First-principles data

Pb4Sn2SeTe5 (P3m1); MACE-MPA-0 (machine-learned potential); lowest optical phonon at the zone centre (negative if imaginary): 21.96 cm⁻¹
NbSn4S8Se2 (C2/m); r²SCAN+D3(BJ); density: 4.693 g/cm³; mean distance to the nearest neighbour: 2.548 Å; lattice constant a: 22.75 Å; lattice constant b: 3.620 Å; lattice constant c: 8.782 Å; β of the conventional cell: 106.0 °
NbMo3Se6Te2 (P3m1); rev-vdW-DF2 (remark: doubtful: the average over energy may be far from the value at the Fermi level itself, and can even change the other way); density of states within about 0.4 eV of the Fermi level: 0.278 states/eV per atom
RuAg3Cu4 (P2/m); SevenNet-0 (machine-learned potential); lowest optical phonon at the zone centre (negative if imaginary): 41.12 cm⁻¹